First-principles data

At the PBE level, InOH in Fddd shows an atomic volume of 12.3 A^3/atom.

According to Tersoff (force field), Ge₅Si₃ in R3m (+1.5% uniaxial deformation along [0001]) has an atomic volume of 21.8 A^3/atom.